Simulation summary

compound  functional  Pt Hirshfeld charge (first product) [e]  C-H distance (new bond, second product) [Å]  C-H Mayer BO (bond formed, product 2)  net charge on C in the second product from Hirshfeld population analysis [e]
the gas-phase abstraction Pt(CH3)2(CO)2 + CH3 → Pt(CH2)(CH3)(CO)2 + CH4  ωB97X-D3(BJ)  0.25  1.10  1.00  -0.17